BiScSeTe2 [R3m]
functional: MS2
mean electron effective mass: 0.53 electron masses